[r2SCAN+rVV10] Ga2TeSeS [Cc], at 600 K: 50% thermal conductivity accumulation frequency at 100 nm grain size = 41 cm⁻¹, 90% thermal conductivity accumulation frequency at 100 nm grain size = 80 cm⁻¹
[r²SCAN] CuSc5Se8 [F-43m, no. 216]: single-crystal elastic constant C11 = 87.7 GPa, single-crystal elastic constant C12 = 56.8 GPa, single-crystal elastic constant C44 = 28.5 GPa
[r²SCAN] LaCuO3 [R-3c], at 600 K: wavenumber below which vibrational modes carry 50% of the heat current = 163 cm⁻¹, wavenumber below which vibrational modes carry 90% of the heat current = 506 cm⁻¹
[r²SCAN] EuPdP [P63/mmc]: single-axis rms displacement u_rms (Eu, 0 K) = 0.037 Å, single-axis rms displacement u_rms (Pd, 0 K) = 0.039 Å, single-axis rms displacement u_rms (P, 0 K) = 0.052 Å
[r²SCAN] Nb21S8 [I4/m, no. 87], absolute temperature 600 K: median vg of heat-carrying phonons along the direction of lowest κ = 2.5 km/s, median phonon lifetime (heat-carrying modes, minimum-κ direction) = 9.0 ps
[r²SCAN] half-Heusler RuSbZr (remark: without LO-TO splitting): highest phonon wavenumber at q = 0 (without LO–TO splitting) = 185 cm⁻¹
[r²SCAN] La3O12Sc4Y [Pm, no. 6] (remark: signs depend on the cell's orientation): Pockels coefficient r62 = 0.58 pm/V, Pockels coefficient r33 = 0.52 pm/V, Pockels coefficient r11 = -0.44 pm/V, Pockels coefficient r23 = -0.37 pm/V, Pockels coefficient r42 = 0.35 pm/V, Pockels coefficient r13 = -0.24 pm/V
[r2SCAN+SOC] AlBaF6In [P3m1, no. 156], conduction electrons: Seebeck coefficient α for a doping density of 1e+18/cm³ at 600 K = -704 μV/K, Seebeck coefficient α for a doping density of 1e+19/cm³ at 600 K = -506 μV/K, Seebeck coefficient α for a doping density of 1e+20/cm³ at 600 K = -314 μV/K, Seebeck coefficient α for a doping density of 1e+21/cm³ at 600 K = -144 μV/K